DFT results

Task: estimate the r²SCAN result for rhombohedral samarium nickelate in R3̄c.
Answer: formation energy from the elements -2.48 eV atom⁻¹

Task: estimate the r²SCAN result for orthorhombic RbBa₃O₂ in Cmcm.
Answer: formation energy from the elements -1.81 eV atom⁻¹